Relaxed structures from a DFT study of Sb substituting for Si at the coincidence interface of tetragonal MoSi2(110) with bcc Ta(110)

They can include metastable forms and reference structures, such as a clean host or a free molecule. Learned potentials proposed many of the starting structures, and made any amorphous part.

A periodic cell (Mo36SbSi71Ta56), relaxed in r2SCAN with the first 32 atoms held:
164
Lattice="-4.5389 7.8367 0 -9.0132 -7.8367 0 0 0 23.0665" pbc="T T T"
Ta -7.262 -4.161 19.727
Ta -6.916 -1.426 19.727
Ta -9.531 -0.243 19.727
Ta -9.186 2.493 19.727
Ta -10.165 -5.786 19.816
Ta -9.807 -2.971 19.803
Ta -4.37 -2.616 19.803
Ta -12.435 -1.868 19.816
Ta -1.448 -0.834 19.837
Ta -4.012 0.199 19.816
Ta -12.077 0.948 19.803
Ta -6.64 1.302 19.803
Ta -3.717 3.084 19.837
Ta -6.282 4.118 19.816
Si -9.293 -4.247 22.044
Si -4.885 -1.34 22.044
Si -11.562 -0.328 22.044
Si -7.155 2.578 22.044
Si -7.066 -5.446 22.104
Si -4.842 -4.059 22.104
Mo -7.089 -2.794 22.148
Si -9.336 -1.528 22.104
Si -7.111 -0.141 22.104
Si -2.608 -0.109 22.122
Mo -9.358 1.125 22.148
Si -2.557 2.359 22.122
Si -4.878 3.809 22.122
Si -4.826 6.277 22.122
Mo -9.31 -6.772 22.207
Mo -11.579 -2.854 22.207
Mo -4.868 1.185 22.207
Mo -7.137 5.104 22.207
Si -8.209 -6.077 1.315
Mo -10.464 -4.769 1.32
Mo -5.959 -4.752 1.29
Si -8.212 -3.464 1.291
Si -10.479 -2.159 1.314
Si -5.976 -2.122 1.292
Mo -12.734 -0.851 1.32
Mo -8.229 -0.834 1.289
Mo -3.725 -0.817 1.321
Si -10.482 0.455 1.291
Si -5.98 0.492 1.314
Si -1.457 0.474 1.326
Si -8.246 1.797 1.293
Si -3.72 1.777 1.326
Mo -5.995 3.101 1.321
Si -8.249 4.41 1.315
Si -3.727 4.393 1.326
Si -5.989 5.695 1.328
Mo -9.343 -6.711 3.576
Si -7.077 -5.396 3.568
Si -9.36 -4.104 3.567
Si -4.852 -4.105 3.57
Mo -11.613 -2.793 3.574
Mo -7.099 -2.791 3.568
Si -9.349 -1.479 3.56
Si -4.838 -1.48 3.571
Si -11.63 -0.185 3.568
Si -7.121 -0.187 3.567
Si -2.603 -0.187 3.574
Mo -9.369 1.127 3.568
Mo -4.856 1.127 3.577
Si -7.109 2.439 3.571
Si -2.584 2.439 3.569
Si -4.873 3.731 3.573
Mo -7.126 5.045 3.579
Si -4.854 6.357 3.571
Si -8.231 -6.063 5.831
Mo -10.481 -4.751 5.82
Mo -5.97 -4.749 5.839
Si -8.217 -3.437 5.832
Si -10.503 -2.145 5.827
Si -5.99 -2.147 5.838
Mo -12.753 -0.832 5.823
Mo -8.244 -0.833 5.828
Mo -3.727 -0.833 5.83
Si -10.488 0.484 5.834
Si -5.975 0.483 5.829
Si -1.454 0.48 5.83
Si -8.262 1.777 5.839
Si -3.739 1.774 5.829
Mo -5.998 3.087 5.829
Si -8.247 4.4 5.841
Si -3.725 4.399 5.829
Si -6.013 5.69 5.835
Si -7.16 -0.179 8.049
Mo -9.343 -6.726 8.077
Si -7.097 -5.42 8.108
Si -9.359 -4.117 8.077
Si -4.862 -4.076 8.122
Mo -11.614 -2.808 8.071
Mo -7.112 -2.785 8.118
Si -9.376 -1.508 8.102
Si -4.856 -1.465 8.105
Si -11.632 -0.196 8.081
Si -2.597 -0.178 8.086
Mo -9.38 1.133 8.121
Mo -4.86 1.155 8.064
Si -2.599 2.436 8.068
Si -7.131 2.465 8.107
Si -4.867 3.742 8.083
Mo -7.144 5.063 8.093
Si -4.873 6.353 8.073
Mo -10.458 -4.802 10.254
Mo -6.014 -4.748 10.327
Mo -12.738 -0.884 10.258
Mo -8.312 -0.862 10.322
Mo -3.706 -0.803 10.28
Mo -6.012 3.208 10.284
Si -8.189 -6.201 10.428
Si -8.263 -3.486 10.356
Si -10.468 -2.288 10.427
Si -6.022 -2.181 10.432
Si -10.534 0.423 10.357
Si -1.426 0.405 10.363
Si -3.685 1.905 10.376
Si -3.701 4.346 10.358
Si -6.013 5.78 10.358
Sb -6.047 0.588 10.517
Si -8.396 1.855 10.451
Si -8.3 4.53 10.464
Ta -9.001 -7.745 12.665
Ta -8.64 -4.934 12.677
Ta -11.275 -3.828 12.667
Ta -8.331 -2.217 12.747
Ta -2.847 -1.764 12.689
Ta -10.9 -1.02 12.678
Ta -2.562 1.128 12.657
Ta -10.617 1.695 12.746
Ta -5.091 2.214 12.737
Ta -7.719 3.247 12.717
Ta -4.826 5.068 12.656
Ta -5.725 -3.427 12.807
Ta -5.417 -0.709 12.831
Ta -8.014 0.508 12.82
Ta -10.136 -5.86 15.057
Ta -7.239 -4.205 15.1
Ta -9.819 -3.063 15.09
Ta -4.305 -2.539 15.132
Ta -12.402 -1.934 15.059
Ta -6.895 -1.409 15.128
Ta -1.416 -0.83 15.099
Ta -9.508 -0.281 15.099
Ta -3.979 0.275 15.099
Ta -12.09 0.857 15.097
Ta -6.576 1.388 15.128
Ta -9.166 2.508 15.106
Ta -3.686 3.098 15.103
Ta -6.25 4.195 15.079
Ta -9.013 -7.818 17.43
Ta -8.699 -5.019 17.388
Ta -11.285 -3.899 17.429
Ta -5.773 -3.36 17.409
Ta -8.385 -2.236 17.403
Ta -2.864 -1.685 17.44
Ta -10.965 -1.1 17.39
Ta -5.456 -0.571 17.41
Ta -8.042 0.565 17.405
Ta -2.566 1.125 17.408
Ta -10.657 1.681 17.401
Ta -5.138 2.236 17.439
Ta -7.728 3.351 17.397
Ta -4.836 5.047 17.408

A periodic cell (Mo36SbSi71Ta56), relaxed in r2SCAN with the first 32 atoms held:
164
Lattice="-4.5389 7.8367 0 -9.0132 -7.8367 0 0 0 23.0665" pbc="T T T"
Ta -7.262 -4.161 19.727
Ta -6.916 -1.426 19.727
Ta -9.531 -0.243 19.727
Ta -9.186 2.493 19.727
Ta -10.165 -5.786 19.816
Ta -9.807 -2.971 19.803
Ta -4.37 -2.616 19.803
Ta -12.435 -1.868 19.816
Ta -1.448 -0.834 19.837
Ta -4.012 0.199 19.816
Ta -12.077 0.948 19.803
Ta -6.64 1.302 19.803
Ta -3.717 3.084 19.837
Ta -6.282 4.118 19.816
Si -9.293 -4.247 22.044
Si -4.885 -1.34 22.044
Si -11.562 -0.328 22.044
Si -7.155 2.578 22.044
Si -7.066 -5.446 22.104
Si -4.842 -4.059 22.104
Mo -7.089 -2.794 22.148
Si -9.336 -1.528 22.104
Si -7.111 -0.141 22.104
Si -2.608 -0.109 22.122
Mo -9.358 1.125 22.148
Si -2.557 2.359 22.122
Si -4.878 3.809 22.122
Si -4.826 6.277 22.122
Mo -9.31 -6.772 22.207
Mo -11.579 -2.854 22.207
Mo -4.868 1.185 22.207
Mo -7.137 5.104 22.207
Si -8.209 -6.079 1.315
Mo -10.466 -4.771 1.319
Mo -5.96 -4.753 1.289
Si -8.213 -3.465 1.29
Si -10.479 -2.16 1.315
Si -5.977 -2.123 1.292
Mo -12.734 -0.852 1.32
Mo -8.23 -0.835 1.289
Mo -3.726 -0.819 1.319
Si -10.482 0.453 1.291
Si -5.981 0.491 1.314
Si -1.457 0.473 1.324
Si -8.247 1.795 1.293
Si -3.721 1.775 1.326
Mo -5.995 3.1 1.321
Si -8.25 4.408 1.314
Si -3.727 4.391 1.325
Si -5.989 5.693 1.327
Mo -9.344 -6.714 3.574
Si -7.078 -5.399 3.567
Si -9.362 -4.107 3.566
Si -4.853 -4.109 3.57
Mo -11.614 -2.796 3.575
Mo -7.101 -2.795 3.567
Si -9.348 -1.481 3.567
Si -4.84 -1.483 3.568
Si -11.63 -0.188 3.568
Si -7.123 -0.19 3.569
Si -2.602 -0.189 3.566
Mo -9.37 1.124 3.568
Mo -4.858 1.123 3.577
Si -7.11 2.435 3.571
Si -2.587 2.435 3.57
Si -4.874 3.727 3.572
Mo -7.128 5.042 3.577
Si -4.854 6.354 3.569
Si -8.232 -6.068 5.831
Mo -10.488 -4.758 5.819
Mo -5.972 -4.754 5.836
Si -8.223 -3.443 5.829
Si -5.997 -2.152 5.83
Si -10.504 -2.149 5.829
Mo -12.754 -0.838 5.821
Mo -8.242 -0.835 5.836
Mo -3.725 -0.835 5.821
Si -10.487 0.479 5.835
Si -5.983 0.477 5.837
Si -1.455 0.476 5.826
Si -8.264 1.769 5.841
Si -3.747 1.767 5.834
Mo -5.999 3.081 5.83
Si -8.249 4.392 5.838
Si -3.727 4.393 5.827
Si -6.011 5.685 5.829
Si -4.834 -1.451 8.039
Mo -9.345 -6.733 8.072
Si -7.097 -5.427 8.114
Si -9.373 -4.127 8.071
Si -4.864 -4.091 8.125
Mo -11.62 -2.815 8.072
Mo -7.13 -2.803 8.093
Si -9.375 -1.506 8.103
Si -11.635 -0.202 8.081
Si -7.14 -0.16 8.123
Si -2.588 -0.18 8.078
Mo -9.384 1.13 8.119
Mo -4.877 1.136 8.092
Si -7.129 2.448 8.101
Si -2.611 2.425 8.069
Si -4.866 3.733 8.081
Mo -7.144 5.059 8.088
Si -4.873 6.344 8.072
Mo -10.489 -4.819 10.25
Si -8.341 -3.532 10.349
Mo -12.743 -0.896 10.257
Mo -8.33 -0.806 10.322
Mo -3.695 -0.763 10.269
Mo -6 3.143 10.268
Si -8.194 -6.212 10.429
Mo -5.992 -4.797 10.351
Si -10.484 -2.284 10.42
Si -10.541 0.43 10.354
Si -1.424 0.404 10.362
Si -8.29 1.813 10.412
Si -3.752 1.84 10.358
Si -3.705 4.31 10.367
Si -8.192 4.487 10.438
Si -6.007 5.774 10.359
Sb -6.018 -2.102 10.506
Si -6.032 0.681 10.51
Ta -2.562 1.14 12.649
Ta -8.998 -7.744 12.666
Ta -8.628 -4.938 12.681
Ta -11.266 -3.82 12.665
Ta -2.86 -1.749 12.685
Ta -10.898 -1.022 12.678
Ta -5.108 2.211 12.696
Ta -7.722 3.251 12.72
Ta -4.834 5.063 12.652
Ta -8.333 -2.221 12.754
Ta -5.409 -0.599 12.801
Ta -7.982 0.513 12.787
Ta -10.605 1.689 12.755
Ta -5.702 -3.434 12.922
Ta -10.133 -5.857 15.051
Ta -7.239 -4.205 15.118
Ta -9.818 -3.06 15.094
Ta -12.404 -1.936 15.057
Ta -6.89 -1.396 15.125
Ta -1.419 -0.827 15.09
Ta -9.501 -0.285 15.095
Ta -3.976 0.296 15.094
Ta -12.085 0.85 15.099
Ta -6.57 1.397 15.122
Ta -9.16 2.509 15.116
Ta -3.687 3.104 15.096
Ta -6.252 4.201 15.079
Ta -4.296 -2.52 15.153
Ta -9.013 -7.818 17.428
Ta -8.697 -5.019 17.391
Ta -11.283 -3.897 17.429
Ta -5.772 -3.355 17.42
Ta -8.385 -2.232 17.404
Ta -2.863 -1.681 17.44
Ta -10.966 -1.101 17.389
Ta -5.456 -0.562 17.409
Ta -8.041 0.567 17.4
Ta -2.565 1.13 17.404
Ta -10.654 1.68 17.406
Ta -5.134 2.243 17.439
Ta -7.723 3.35 17.402
Ta -4.834 5.049 17.407

A periodic cell (Mo36SbSi71Ta56), relaxed in r2SCAN with the first 32 atoms held:
164
Lattice="-4.5389 7.8367 0 -9.0132 -7.8367 0 0 0 23.0665" pbc="T T T"
Ta -7.262 -4.161 19.727
Ta -6.916 -1.426 19.727
Ta -9.531 -0.243 19.727
Ta -9.186 2.493 19.727
Ta -10.165 -5.786 19.816
Ta -9.807 -2.971 19.803
Ta -4.37 -2.616 19.803
Ta -12.435 -1.868 19.816
Ta -1.448 -0.834 19.837
Ta -4.012 0.199 19.816
Ta -12.077 0.948 19.803
Ta -6.64 1.302 19.803
Ta -3.717 3.084 19.837
Ta -6.282 4.118 19.816
Si -9.293 -4.247 22.044
Si -4.885 -1.34 22.044
Si -11.562 -0.328 22.044
Si -7.155 2.578 22.044
Si -7.066 -5.446 22.104
Si -4.842 -4.059 22.104
Mo -7.089 -2.794 22.148
Si -9.336 -1.528 22.104
Si -7.111 -0.141 22.104
Si -2.608 -0.109 22.122
Mo -9.358 1.125 22.148
Si -2.557 2.359 22.122
Si -4.878 3.809 22.122
Si -4.826 6.277 22.122
Mo -9.31 -6.772 22.207
Mo -11.579 -2.854 22.207
Mo -4.868 1.185 22.207
Mo -7.137 5.104 22.207
Si -8.204 -6.079 1.314
Mo -10.46 -4.771 1.321
Mo -5.955 -4.754 1.289
Si -8.208 -3.466 1.291
Si -10.473 -2.161 1.315
Si -5.973 -2.124 1.29
Mo -12.729 -0.853 1.321
Mo -8.224 -0.836 1.289
Mo -3.72 -0.819 1.32
Si -10.476 0.452 1.292
Si -5.975 0.49 1.315
Si -1.452 0.472 1.325
Si -8.241 1.794 1.292
Si -3.715 1.775 1.327
Mo -5.989 3.1 1.321
Si -8.244 4.408 1.314
Si -3.721 4.391 1.327
Si -5.983 5.693 1.326
Mo -9.332 -6.715 3.576
Si -7.067 -5.401 3.566
Si -9.351 -4.108 3.569
Si -4.842 -4.111 3.567
Mo -11.602 -2.797 3.578
Mo -7.091 -2.797 3.566
Si -9.337 -1.483 3.568
Si -4.832 -1.486 3.562
Si -11.619 -0.19 3.57
Si -7.112 -0.192 3.568
Si -2.593 -0.191 3.569
Mo -9.359 1.122 3.568
Mo -4.847 1.122 3.577
Si -7.098 2.434 3.569
Si -2.574 2.435 3.572
Si -4.862 3.727 3.573
Mo -7.116 5.04 3.577
Si -4.843 6.353 3.572
Si -8.211 -6.066 5.829
Mo -10.469 -4.756 5.826
Mo -5.953 -4.756 5.834
Si -8.204 -3.443 5.835
Si -10.486 -2.151 5.836
Si -5.98 -2.154 5.832
Mo -12.736 -0.841 5.826
Mo -8.225 -0.839 5.837
Mo -3.718 -0.842 5.817
Si -10.471 0.474 5.836
Si -5.965 0.474 5.836
Si -1.435 0.477 5.822
Si -8.247 1.765 5.835
Si -3.729 1.768 5.831
Mo -5.982 3.08 5.829
Si -8.234 4.389 5.83
Si -3.707 4.394 5.833
Si -5.996 5.682 5.832
Si -2.616 -0.206 8.012
Mo -9.309 -6.73 8.051
Si -7.069 -5.426 8.11
Si -9.337 -4.123 8.09
Si -4.838 -4.09 8.11
Mo -11.595 -2.814 8.087
Mo -7.092 -2.8 8.114
Si -9.34 -1.509 8.113
Si -4.858 -1.479 8.086
Si -11.604 -0.206 8.095
Si -7.109 -0.169 8.114
Mo -9.358 1.121 8.117
Mo -4.854 1.133 8.089
Si -7.114 2.441 8.09
Si -2.585 2.43 8.083
Si -4.849 3.725 8.077
Mo -7.127 5.056 8.085
Si -4.845 6.341 8.081
Mo -10.456 -4.757 10.265
Mo -5.947 -4.752 10.328
Mo -12.669 -0.923 10.284
Mo -8.223 -0.837 10.329
Mo -3.793 -0.813 10.27
Mo -6.009 3.112 10.261
Si -8.206 -3.485 10.377
Si -10.413 -2.273 10.442
Si -5.999 -2.112 10.384
Si -10.446 0.421 10.386
Sb -1.429 0.388 10.438
Si -6.035 0.599 10.447
Si -8.247 1.814 10.381
Si -3.803 1.879 10.395
Si -3.689 4.321 10.365
Si -8.308 4.518 10.443
Si -6.019 5.62 10.353
Si -8.056 -6.184 10.472
Ta -8.666 -4.926 12.696
Ta -11.293 -3.81 12.679
Ta -2.872 -1.738 12.683
Ta -10.907 -1.009 12.702
Ta -5.501 -0.651 12.7
Ta -5.182 2.177 12.697
Ta -7.774 3.273 12.691
Ta -4.849 5.055 12.662
Ta -8.952 -7.739 12.778
Ta -5.766 -3.383 12.764
Ta -8.37 -2.203 12.761
Ta -8.044 0.538 12.765
Ta -2.618 1.179 12.752
Ta -10.646 1.72 12.776
Ta -10.157 -5.848 15.095
Ta -7.25 -4.184 15.098
Ta -9.832 -3.054 15.11
Ta -4.327 -2.52 15.101
Ta -12.418 -1.933 15.074
Ta -6.908 -1.392 15.099
Ta -1.443 -0.827 15.111
Ta -9.511 -0.271 15.103
Ta -4.02 0.282 15.088
Ta -12.089 0.866 15.128
Ta -6.608 1.397 15.115
Ta -9.183 2.53 15.099
Ta -3.721 3.092 15.104
Ta -6.285 4.202 15.068
Ta -8.706 -5.012 17.397
Ta -5.779 -3.35 17.4
Ta -8.387 -2.23 17.401
Ta -2.875 -1.681 17.432
Ta -10.969 -1.099 17.397
Ta -5.465 -0.566 17.396
Ta -0.01 0.018 17.439
Ta -8.048 0.567 17.402
Ta -2.581 1.131 17.416
Ta -10.659 1.689 17.402
Ta -5.152 2.239 17.437
Ta -7.739 3.354 17.393
Ta -2.282 3.939 17.433
Ta -4.848 5.045 17.407

A periodic cell (Mo36SbSi71Ta56), relaxed in r2SCAN with the first 32 atoms held:
164
Lattice="-4.5389 7.8367 0 -9.0132 -7.8367 0 0 0 23.0665" pbc="T T T"
Ta -7.262 -4.161 19.727
Ta -6.916 -1.426 19.727
Ta -9.531 -0.243 19.727
Ta -9.186 2.493 19.727
Ta -10.165 -5.786 19.816
Ta -9.807 -2.971 19.803
Ta -4.37 -2.616 19.803
Ta -12.435 -1.868 19.816
Ta -1.448 -0.834 19.837
Ta -4.012 0.199 19.816
Ta -12.077 0.948 19.803
Ta -6.64 1.302 19.803
Ta -3.717 3.084 19.837
Ta -6.282 4.118 19.816
Si -9.293 -4.247 22.044
Si -4.885 -1.34 22.044
Si -11.562 -0.328 22.044
Si -7.155 2.578 22.044
Si -7.066 -5.446 22.104
Si -4.842 -4.059 22.104
Mo -7.089 -2.794 22.148
Si -9.336 -1.528 22.104
Si -7.111 -0.141 22.104
Si -2.608 -0.109 22.122
Mo -9.358 1.125 22.148
Si -2.557 2.359 22.122
Si -4.878 3.809 22.122
Si -4.826 6.277 22.122
Mo -9.31 -6.772 22.207
Mo -11.579 -2.854 22.207
Mo -4.868 1.185 22.207
Mo -7.137 5.104 22.207
Si -8.206 -6.079 1.312
Mo -10.461 -4.769 1.323
Mo -5.957 -4.752 1.29
Si -8.209 -3.464 1.291
Si -10.474 -2.16 1.315
Si -5.974 -2.121 1.291
Mo -12.728 -0.851 1.321
Mo -8.225 -0.834 1.292
Mo -3.721 -0.816 1.323
Si -10.477 0.454 1.291
Si -5.976 0.492 1.315
Si -1.453 0.475 1.326
Si -8.242 1.795 1.291
Si -3.716 1.777 1.327
Mo -5.99 3.102 1.323
Si -8.245 4.411 1.311
Si -3.72 4.393 1.327
Si -5.981 5.697 1.318
Mo -9.338 -6.712 3.578
Si -7.078 -5.401 3.559
Si -9.355 -4.105 3.571
Si -4.85 -4.109 3.554
Mo -11.604 -2.793 3.581
Mo -7.093 -2.792 3.57
Si -9.34 -1.479 3.572
Si -4.833 -1.476 3.567
Si -11.622 -0.187 3.57
Si -7.117 -0.189 3.571
Si -2.593 -0.184 3.571
Mo -9.362 1.125 3.57
Mo -4.849 1.127 3.582
Si -7.098 2.436 3.568
Si -2.576 2.439 3.574
Si -4.861 3.731 3.572
Mo -7.111 5.049 3.568
Si -4.843 6.359 3.571
Si -8.2 4.42 5.749
Si -8.226 -6.068 5.833
Mo -10.474 -4.753 5.832
Mo -5.977 -4.762 5.81
Si -8.215 -3.437 5.84
Si -10.492 -2.147 5.842
Si -5.991 -2.139 5.832
Mo -12.74 -0.833 5.829
Mo -8.23 -0.834 5.846
Mo -3.716 -0.831 5.833
Si -10.48 0.474 5.84
Si -5.966 0.481 5.835
Si -1.443 0.482 5.835
Si -8.25 1.76 5.834
Si -3.727 1.776 5.836
Mo -5.985 3.085 5.832
Si -3.71 4.398 5.837
Si -5.986 5.699 5.839
Mo -9.335 -6.728 8.093
Si -7.144 -5.464 8.146
Si -9.361 -4.115 8.103
Sb -4.809 -4.068 8.145
Mo -11.602 -2.814 8.094
Mo -7.137 -2.77 8.135
Si -9.366 -1.512 8.133
Si -4.855 -1.36 8.105
Si -11.62 -0.214 8.106
Si -7.123 -0.17 8.134
Si -2.57 -0.179 8.095
Mo -9.371 1.08 8.136
Mo -4.848 1.154 8.091
Si -7.03 2.392 8.105
Si -2.591 2.434 8.091
Si -4.847 3.755 8.096
Mo -7.071 5.096 8.083
Si -4.849 6.357 8.09
Mo -10.462 -4.812 10.279
Mo -12.726 -0.896 10.284
Mo -8.237 -0.835 10.349
Mo -3.734 -0.773 10.28
Mo -6.01 3.143 10.285
Mo -5.999 -4.772 10.404
Si -8.236 -3.488 10.396
Si -5.998 -2.097 10.431
Si -10.493 0.419 10.407
Si -1.43 0.4 10.381
Si -8.253 1.803 10.433
Si -3.75 1.851 10.374
Si -3.699 4.317 10.376
Si -6.013 5.774 10.374
Si -8.183 -6.217 10.469
Si -10.444 -2.289 10.452
Si -6.025 0.618 10.472
Si -3.737 -3.25 10.602
Ta -9.03 -7.75 12.688
Ta -8.665 -4.935 12.7
Ta -11.296 -3.832 12.68
Ta -2.863 -1.738 12.711
Ta -10.939 -1.023 12.7
Ta -5.492 -0.661 12.71
Ta -2.582 1.136 12.661
Ta -5.149 2.162 12.684
Ta -7.76 3.246 12.736
Ta -4.852 5.045 12.662
Ta -5.769 -3.393 12.811
Ta -8.383 -2.213 12.774
Ta -8.043 0.513 12.793
Ta -10.656 1.7 12.793
Ta -7.258 -4.196 15.109
Ta -9.841 -3.063 15.109
Ta -4.328 -2.527 15.125
Ta -6.914 -1.4 15.108
Ta -1.443 -0.831 15.104
Ta -9.527 -0.281 15.108
Ta -4.01 0.277 15.073
Ta -12.113 0.854 15.114
Ta -6.6 1.387 15.116
Ta -1.146 1.977 15.07
Ta -9.184 2.517 15.118
Ta -3.713 3.084 15.098
Ta -6.277 4.192 15.079
Ta -3.416 5.891 15.07
Ta -8.708 -5.019 17.396
Ta -5.782 -3.354 17.408
Ta -8.395 -2.234 17.404
Ta -2.878 -1.684 17.437
Ta -10.978 -1.102 17.395
Ta -5.468 -0.568 17.397
Ta -0.014 0.016 17.434
Ta -8.051 0.562 17.405
Ta -2.581 1.127 17.408
Ta -10.664 1.683 17.407
Ta -5.148 2.234 17.434
Ta -7.737 3.349 17.401
Ta -2.282 3.934 17.434
Ta -4.849 5.042 17.408

A periodic cell (Mo36SbSi71Ta56), relaxed in r2SCAN with the first 32 atoms held:
164
Lattice="-4.5389 7.8367 0 -9.0132 -7.8367 0 0 0 23.0665" pbc="T T T"
Ta -7.262 -4.161 19.727
Ta -6.916 -1.426 19.727
Ta -9.531 -0.243 19.727
Ta -9.186 2.493 19.727
Ta -10.165 -5.786 19.816
Ta -9.807 -2.971 19.803
Ta -4.37 -2.616 19.803
Ta -12.435 -1.868 19.816
Ta -1.448 -0.834 19.837
Ta -4.012 0.199 19.816
Ta -12.077 0.948 19.803
Ta -6.64 1.302 19.803
Ta -3.717 3.084 19.837
Ta -6.282 4.118 19.816
Si -9.293 -4.247 22.044
Si -4.885 -1.34 22.044
Si -11.562 -0.328 22.044
Si -7.155 2.578 22.044
Si -7.066 -5.446 22.104
Si -4.842 -4.059 22.104
Mo -7.089 -2.794 22.148
Si -9.336 -1.528 22.104
Si -7.111 -0.141 22.104
Si -2.608 -0.109 22.122
Mo -9.358 1.125 22.148
Si -2.557 2.359 22.122
Si -4.878 3.809 22.122
Si -4.826 6.277 22.122
Mo -9.31 -6.772 22.207
Mo -11.579 -2.854 22.207
Mo -4.868 1.185 22.207
Mo -7.137 5.104 22.207
Si -8.207 -6.079 1.314
Mo -10.463 -4.77 1.322
Mo -5.958 -4.753 1.291
Si -8.214 -3.467 1.282
Si -10.478 -2.16 1.315
Si -5.975 -2.123 1.288
Mo -12.731 -0.851 1.323
Mo -8.228 -0.834 1.292
Mo -3.722 -0.816 1.321
Si -10.479 0.454 1.291
Si -5.978 0.493 1.313
Si -1.453 0.475 1.323
Si -8.244 1.796 1.292
Si -3.718 1.777 1.326
Mo -5.992 3.102 1.324
Si -8.246 4.41 1.313
Si -3.724 4.392 1.326
Si -5.986 5.694 1.326
Mo -9.336 -6.711 3.578
Si -7.075 -5.4 3.567
Si -9.359 -4.107 3.569
Si -4.847 -4.111 3.566
Mo -11.608 -2.794 3.581
Mo -7.103 -2.797 3.559
Si -9.347 -1.48 3.567
Si -4.829 -1.477 3.554
Si -11.626 -0.187 3.571
Si -7.121 -0.185 3.565
Si -2.59 -0.184 3.563
Mo -9.365 1.125 3.574
Mo -4.852 1.127 3.579
Si -7.102 2.439 3.572
Si -2.58 2.439 3.572
Si -4.868 3.731 3.576
Mo -7.121 5.044 3.58
Si -4.847 6.357 3.573
Si -6.022 -2.168 5.743
Si -8.225 -6.067 5.839
Mo -10.478 -4.753 5.829
Mo -5.965 -4.752 5.844
Si -8.225 -3.446 5.845
Si -10.498 -2.145 5.839
Mo -12.743 -0.834 5.832
Mo -8.234 -0.833 5.844
Mo -3.7 -0.822 5.801
Si -10.485 0.478 5.84
Si -5.974 0.493 5.83
Si -1.442 0.483 5.83
Si -8.258 1.772 5.837
Si -3.733 1.778 5.837
Mo -5.99 3.087 5.836
Si -8.232 4.391 5.834
Si -3.715 4.398 5.838
Si -5.997 5.691 5.837
Mo -9.331 -6.731 8.093
Si -7.102 -5.421 8.132
Si -4.843 -4.184 8.133
Si -9.366 -4.126 8.098
Mo -11.605 -2.807 8.092
Mo -7.156 -2.829 8.129
Si -9.365 -1.519 8.125
Sb -4.891 -1.482 8.121
Si -11.623 -0.202 8.102
Si -7.207 -0.1 8.128
Si -2.525 -0.148 8.113
Mo -9.387 1.123 8.128
Mo -4.866 1.19 8.1
Si -2.595 2.443 8.09
Si -7.112 2.461 8.114
Si -4.847 3.748 8.1
Mo -7.093 5.044 8.1
Si -4.851 6.346 8.093
Mo -10.464 -4.81 10.277
Mo -12.724 -0.891 10.28
Mo -8.249 -0.828 10.338
Mo -3.706 -0.756 10.343
Mo -6.01 3.145 10.291
Mo -5.974 -4.75 10.355
Si -8.251 -3.499 10.374
Si -10.448 -2.287 10.447
Si -10.498 0.431 10.386
Si -1.412 0.409 10.393
Si -8.267 1.819 10.419
Si -3.747 1.862 10.383
Si -3.698 4.323 10.38
Si -6.008 5.769 10.39
Si -8.171 -6.206 10.455
Si -6.031 0.626 10.491
Si -8.3 4.54 10.497
Si -6.07 -2.13 10.557
Ta -9.008 -7.747 12.687
Ta -8.65 -4.932 12.694
Ta -11.28 -3.826 12.679
Ta -2.863 -1.758 12.709
Ta -10.911 -1.016 12.692
Ta -5.475 -0.652 12.739
Ta -2.569 1.133 12.67
Ta -5.129 2.172 12.694
Ta -7.74 3.251 12.716
Ta -4.837 5.049 12.668
Ta -5.73 -3.411 12.836
Ta -8.341 -2.215 12.757
Ta -8.024 0.523 12.788
Ta -10.636 1.703 12.768
Ta -10.146 -5.859 15.068
Ta -7.247 -4.199 15.11
Ta -9.825 -3.061 15.103
Ta -4.316 -2.528 15.136
Ta -12.413 -1.942 15.068
Ta -6.903 -1.399 15.114
Ta -1.429 -0.831 15.102
Ta -9.513 -0.281 15.101
Ta -3.997 0.279 15.082
Ta -12.096 0.854 15.108
Ta -6.588 1.39 15.118
Ta -9.172 2.514 15.112
Ta -3.701 3.089 15.099
Ta -6.266 4.194 15.08
Ta -9.019 -7.82 17.433
Ta -8.702 -5.019 17.394
Ta -11.289 -3.901 17.432
Ta -5.777 -3.356 17.41
Ta -8.389 -2.234 17.403
Ta -2.871 -1.683 17.439
Ta -10.97 -1.102 17.393
Ta -5.463 -0.567 17.402
Ta -8.047 0.565 17.403
Ta -2.573 1.127 17.408
Ta -10.659 1.683 17.405
Ta -5.141 2.236 17.436
Ta -7.73 3.349 17.4
Ta -4.841 5.044 17.408
